At the PBE+D3(BJ) level, willemite-II silicon nitride (remark: doubtful: it includes the strain energy of another functional's geometry) shows an energy per atom referenced to the P31c structure of 63.29 meV atom⁻¹.
At the PBE level, germanium nitride (Ge3N4) (I-43d) shows an energy per atom referenced to the P31c structure of 64.16 meV atom⁻¹.
At the PBE level, tin nitride (Sn3N4) (I-43d) (remark: doubtful: it includes the strain energy of another functional's geometry) shows an energy per atom referenced to the P31c structure of 20.25 meV atom⁻¹.